Simulation summary

Calculations on NbWSe4 in C2/m, No. 12 with PET-MAD-S 1.6 (machine-learned potential) (remark: doubtful: it includes the strain energy of another functional's geometry) yield a formation energy of -0.78 eV/atom.
With SevenNet-l3i5 (machine-learned potential), we obtain for SrLiAl in P63/mmc a formation energy of -0.06 eV/atom.
With PW91, we obtain for Hf2ZrTi3N6 in P2/m (remark: doubtful: it includes the strain energy of another functional's geometry) a formation energy of -1.96 eV/atom.
Calculations on ScInGaN3 in Cm, No. 8 with DFT (LDA) (remark: doubtful: it includes the strain energy of another functional's geometry) yield a formation energy of -0.94 eV/atom.
With PW91, we obtain for Li2BaSi in Pmmn, No. 59 (remark: doubtful: it includes the strain energy of another functional's geometry) a formation energy of -0.35 eV/atom.
With vdW-DF-cx, we obtain for Pt4BiSb7 in R3, No. 146 (remark: doubtful: it includes the strain energy of another functional's geometry) a formation energy of -0.35 eV/atom.
With revPBE, we obtain for MnFeCo6Si8 in R3, No. 146 (remark: doubtful: it includes the strain energy of another functional's geometry) a formation energy of -0.48 eV/atom.
Calculations on Ga10AlSbP12 in P1, No. 1 with PBEsol+D3 (remark: doubtful: it includes the strain energy of another functional's geometry) yield a formation energy of -0.30 eV/atom.
Calculations on La2YNbO7 in Ama2, No. 40 with SevenNet-0 (machine-learned potential) yield a formation energy of -3.32 eV/atom.
Calculations on Y3BiO4Se2 in Amm2, No. 38 with MACE-MPA-0 (machine-learned potential) yield a formation energy of -2.62 eV/atom.
With DFT-PBE, we obtain for ordered Ta1.5Nb0.5O5 in Cm, No. 8 (remark: doubtful: it includes the strain energy of another functional's geometry) a formation energy of -2.76 eV/atom.
With TPSS, we obtain for Li3NbS4 in P-43m, No. 215 a formation energy of -1.15 eV/atom.